First-principles data

With r²SCAN, we obtain for KDySiS4 in P21 an electron mass (along b) of 0.88 m_e, an electron mass (at 4° from a) of 1.1 m_e and an electron mass (at 4° from the normal to the ab plane) of 7.5 m_e.

Calculations on CrLa3N5 in #140 with r²SCAN yield an electron mass (in the ab plane) of 0.80 m_e and an electron mass (along c) of 2.8 m_e.

Calculations on HfCoCuS4 in #74 with r²SCAN yield an electron mass (along a) of 0.77 m_e, an electron mass (along b) of 0.79 m_e and an electron mass (along c) of 0.80 m_e.

With r2SCAN+rVV10, we obtain for RbTl2InCl4 in P2/m an electron mass (along [101]) of 0.30 m_e, an electron mass (along b) of 0.32 m_e and an electron mass (along [10−1]) of 1.1 m_e.

Calculations on FeGe4P4 in #1 with r²SCAN yield an electron mass (at 20° from the normal to the ac plane) of 0.35 m_e, an electron mass (at 22° from [11−1]) of 0.41 m_e and an electron mass (at 15° from [101]) of 0.95 m_e.

Calculations on Cs4PuCl7 in C2/m with r2SCAN+rVV10 yield an electron mass (along b) of 3.5 m_e.

With r2SCAN+rVV10, we obtain for UAgBr6 in #5 an electron mass (at 8° from [101]) of 11 m_e, an electron mass (along b) of 12 m_e and an electron mass (at 7° from [10−1]) of 23 m_e.

Calculations on RbLaPuCl6 in P-31c with r2SCAN+rVV10 yield an electron mass (in the ab plane) of 39 m_e.

Calculations on ordered LiBr0.5Cl0.5 in #156 with r²SCAN yield an electron mass (in the ab plane) of 0.49 m_e and an electron mass (along c) of 0.46 m_e.

Calculations on Cu2Bi2O2TeSe in #99 with r²SCAN yield an electron mass (in the ab plane) of 0.19 m_e and an electron mass (along c) of 3.2 m_e.

Calculations on AlTeI in C2/m with r2SCAN+rVV10 yield an electron mass (along b) of 0.14 m_e and an electron mass (along c) of 0.85 m_e.

Calculations on SrHoSi4N7 in P63mc with r²SCAN yield an electron mass (in the ab plane) of 0.44 m_e and an electron mass (along c) of 0.62 m_e.